DFT results

With WC, we obtain for ScMn6Al2Ge4 in P-6m2 (spins ferromagnetic) a theoretical band gap of 0.0 eV.
With rev-vdW-DF2, we obtain for LiH3O2 in C2/m (+0.75% biaxial strain in the (001) plane) an electron band mass of 0.56 mₑ.